First-principles data

Task: estimate the r2SCAN+rVV10 result for a monolayer of SnTe isostructural with SnS (at -1% biaxial strain, uniform polarization reversal at fixed lattice, at the transition state) (remark: not checked against measurements).
Answer: d_min(Sn–Te) for Sn with CN = 5 2.90 Å and longest Sn-Te distance for 5-coordinate Sn 3.26 Å

Q: What does r²SCAN give for a Ga atom (neighbours O at 1.80, 1.83 and 1.89 Å; H at 1.57 Å; nearest metal Zn at 2.72 Å; 1.57 Å from the defect) at an O vacancy holding two H (charge 0; as two H on metals; the missing O was bonded to 2 In and 1 Ga; nearest metals Ga at 1.9 Å, In at 2.3 Å, In at 2.3 Å, In at 3.5 Å and Zn at 4.0 Å) in amorphous InGaZnO4 of low density (4.75 g/cm³) (remark: such values missed their lab check; a learned potential made the glass)?
A: The NQCC C_Q for Ga-71 is 22.9 MHz and the EFG asymmetry parameter η is 0.42.